DFT results

| crystal | case | theory | remark | decadic logarithm of the reaction rate constant in cm³ per molecule per second at 100 °C in the high-pressure limit | decadic logarithm of the reaction rate constant in cm³ per molecule per second at 200 °C in the high-pressure limit | decadic logarithm of the reaction rate constant in cm³ per molecule per second at 300 °C in the high-pressure limit | decadic logarithm of the reaction rate constant in cm³ per molecule per second at 400 °C in the high-pressure limit |
|---|---|---|---|---|---|---|---|
| gas-phase reaction HfI4 + Si(OH)(OSiH3)3 → Hf(OSi(OSiH3)3)I3 + HI | second reactant: a molecular model of a lone silanol; surface modeled: silica | transition-state theory with Eckart tunneling on PW6B95-D3(BJ)//ωB97X-D3(BJ) | not checked against measurements; another of the model's groups binds in the highest saddle, which may lie too low; overstated, as the saddle lies below the reactants | -14.1 | -14.8 | -15.2 | -15.5 |
| gas-phase proton-transfer reaction PtCl₂(CO)₂ + CH₃OH → Pt(CH₃O)Cl(CO)₂ + HCl | - | transition-state theory with Eckart tunneling on ωB97M-V//ωB97X-D3(BJ) | this method missed its lab check on rates; one step's saddle wasn't found in DFT | -27.0 | -24.3 | -22.5 | -21.3 |
| gas-phase oxidative addition Mo(CH2CHCH2)Cp(CO) + Si2H6 → Mo(CH2CHCH2)(SiH3)2Cp(CO) | - | transition-state theory with Eckart tunneling on PBE0-D3(BJ)//ωB97X-D3(BJ) | the same calculation in ωB97M-V missed its lab check on rates; part of the path wasn't followed, so the barrier may be higher; overstated, as the saddle lies below the reactants; may be far slower at low pressure | -14.4 | -14.6 | -14.7 | -14.8 |
| addition channel of the gas-phase MoOCl₃ + H₂O reaction leading to Mo(OH)₂Cl₃ | - | transition-state theory with Eckart tunneling on CCSD(T)//ωB97X-D3(BJ) | not checked against measurements; may be far slower at low pressure; its basis overbinds saddles with such heavy atoms, so the barrier is probably too low | -26.2 | -23.8 | -22.1 | -20.8 |
| the gas-phase protolysis Co(CH2CHCH2)(CO)3 + N2H4 → Co(NH2NH)(CO)3 + CH3CHCH2 | - | transition-state theory with Eckart tunneling on PW6B95-D3(BJ)//ωB97X-D3(BJ) | the same calculation in ωB97M-V missed its lab check on rates | -27.9 | -25.1 | -23.2 | -21.9 |
| TaF₅ + SiH₃ → TaF₄ + SiH₃F (abstraction, gas phase) | - | transition-state theory with Eckart tunneling on PW6B95-D3(BJ)//ωB97X-D3(BJ) | not checked against measurements; strong spin-orbit coupling is left out | -13.9 | -13.8 | -13.7 | -13.6 |
| gas-phase reaction SiCl(CH3)3 + cyclo[NHSiH2NHSiH2] → Si(CH3)3(NHSiH2NHSiH2Cl) | second reactant: a molecular model of a silazane ring of two Si; surface modeled: silicon nitride | transition-state theory with Eckart tunneling on CCSD(T)//ωB97X-D3(BJ) | not checked against measurements; a structure keeps a stray imaginary mode | -29.3 | -26.4 | -24.5 | -23.1 |
| the gas-phase reaction HfCpCl3 + cyclo[OSiH2OSiH2OSiH2] → Hf(OSiH2OSiH2OSiH2(cyclo[CHCHCHCHCH]))Cl3 | second reactant: a molecular model of a siloxane ring of three Si; surface modeled: silica | transition-state theory with Eckart tunneling on ωB97M-V//ωB97X-D3(BJ) | not checked against measurements | -42.1 | -36.6 | -32.9 | -30.4 |
| gas-phase proton-transfer reaction MoO₂Cl₂ + N₂H₄ → MoO₂(NH₂NH)Cl + HCl | - | transition-state theory with Eckart tunneling on ωB97M-V//ωB97X-D3(BJ) | this method missed its lab check on rates | -17.7 | -17.2 | -16.7 | -16.4 |
| homogeneous gas reaction TaI₅ + H → TaI₄ + HI (abstraction by H) | - | transition-state theory with Eckart tunneling on ωB97M-V//ωB97X-D3(BJ) | not checked against measurements; strong spin-orbit coupling is left out | -10.7 | -10.4 | -10.3 | -10.1 |
| the gas-phase reaction HCl + Si(NH2)4 → NH3 + SiCl(NH2)3 | second reactant: a molecular model of an amino group; surface modeled: silicon nitride | transition-state theory with Eckart tunneling on CCSD(T)//ωB97X-D3(BJ) | not checked against measurements; overstated, as the saddle lies below the reactants | -12.3 | -12.5 | -12.6 | -12.6 |
| gas-phase protolysis Mo(N(CH3)2)4 + CH3OH → Mo(N(CH3)2)3(CH3O) + HN(CH3)2 | - | transition-state theory with Eckart tunneling on r²SCAN-D4//ωB97X-D3(BJ) | the same calculation in ωB97M-V missed its lab check on rates | -15.6 | -15.3 | -15.1 | -14.9 |
| gas-phase reaction MoCl5 + Si(CH3)(OSiH3)3 → Mo(CH3)Cl4 + SiCl(OSiH3)3 | second reactant: a molecular model of a methyl; surface modeled: a low-k organosilicate | transition-state theory with Eckart tunneling on PBE0-D3(BJ)//ωB97X-D3(BJ) | not checked against measurements | -37.0 | -32.8 | -30.0 | -28.0 |
| vapor-phase reaction of (acetylacetonato)(1,5-cyclooctadiene)rhodium with H₂ yielding RhH₂(acac)(cod) | acac: acetylacetonate, cod: 1,5-cyclooctadiene | transition-state theory with Eckart tunneling on ωB97M-V//ωB97X-D3(BJ) | this method missed its lab check on rates; may be far slower at low pressure | -23.1 | -20.8 | -19.2 | -18.1 |
| vapor-phase ligand metathesis of MoF₆ with AlI₃ giving MoF₅I and AlFI₂ | - | transition-state theory with Eckart tunneling on PBE0-D3(BJ)//ωB97X-D3(BJ) (ωB97X-V for some structures) | not checked against measurements; overstated, as the saddle lies below the reactants | -13.7 | -13.9 | -14.0 | -14.1 |
| gas-phase reaction Hf(CH3O)(MeCp)2(CH3) + cyclo[NHSiH2NHSiH2] → Hf(cyclo[NSiH2NHSiH2])(MeCp)2(CH3) + CH3OH | second reactant: a molecular model of a silazane ring of two Si; surface modeled: silicon nitride | transition-state theory with Eckart tunneling on r²SCAN-D4//ωB97X-D3(BJ) | not checked against measurements; a structure keeps a stray imaginary mode; part of the path wasn't followed, so the barrier may be higher | -23.2 | -21.9 | -20.9 | -20.3 |
| the gas-phase abstraction Ru(EtCp)2 + OH → Ru(cyclo[C(CH2CH2)CHCHCHCH])(EtCp) + H2O | - | transition-state theory with Eckart tunneling on ωB97M-V//ωB97X-D3(BJ) | not checked against measurements | -12.8 | -12.9 | -12.9 | -12.9 |
| the gas-phase reaction MoH2Cp2 + Si(OH)(OSiH3)3 → MoHCp2(OH) + SiH(OSiH3)3 | second reactant: a molecular model of a lone silanol; surface modeled: silica | transition-state theory with Eckart tunneling on ωB97M-V//ωB97X-D3(BJ) | not checked against measurements | -43.3 | -37.9 | -34.2 | -31.7 |
| the gas-phase reaction H2O + Si(NH2)4 → NH3 + Si(OH)(NH2)3 | second reactant: a molecular model of an amino group; surface modeled: silicon nitride | transition-state theory with Eckart tunneling on PBE0-D3(BJ)//ωB97X-D3(BJ) | not checked against measurements | -22.8 | -20.8 | -19.5 | -18.5 |
| gas-phase reaction HfCp2Cl2 + cyclo[OSiH2OSiH2] → Hf(OSiH2OSiH2Cl)Cp2Cl | second reactant: a molecular model of a siloxane ring of two Si; surface modeled: silica | transition-state theory with Eckart tunneling on PW6B95-D3(BJ)//ωB97X-D3(BJ) | not checked against measurements; overstated, as the saddle lies below the reactants | -12.2 | -12.9 | -13.3 | -13.6 |
| the gas-phase reaction Si(OCH3)3(CH2CH2CH3) + cyclo[OSiH2OSiH2] → Si(OCH3)2(CH2CH2CH3)(OSiH2OSiH2OCH3) | second reactant: a molecular model of a siloxane ring of two Si; surface modeled: silica | transition-state theory with Eckart tunneling on r²SCAN-D4//ωB97X-D3(BJ) | not checked against measurements; overstated, as the saddle lies below the reactants | -16.4 | -16.3 | -16.3 | -16.2 |
| conversion of gaseous Nb((CH₃)₃CN)(N(CH₃)₂)3 and NH₃ into gaseous Nb((CH₃)₃CNH)(N(CH₃)₂)3(NH₂) via addition | - | transition-state theory with Eckart tunneling on r²SCAN-D4//ωB97X-D3(BJ) | not checked against measurements; may be far slower at low pressure | -21.6 | -20.0 | -18.8 | -17.9 |
| gas-phase abstraction Pt(acac)2 + H → Pt(CH3C(O)CHC(CH2)O)(acac) + H2 | acac: acetylacetonate | transition-state theory with Eckart tunneling on PW6B95-D3(BJ)//ωB97X-D3(BJ) | not checked against measurements | -12.8 | -12.3 | -11.9 | -11.6 |
| gas-phase reaction MoOF4 + cyclo[NHSiH2NHSiH2] → MoO(cyclo[NSiH2NHSiH2])F3 + HF | second reactant: a molecular model of a silazane ring of two Si; surface modeled: silicon nitride | transition-state theory with Eckart tunneling on PW6B95-D3(BJ)//ωB97X-D3(BJ) (ωB97X-V for some structures) | not checked against measurements; a structure keeps a stray imaginary mode | -17.8 | -17.2 | -16.8 | -16.5 |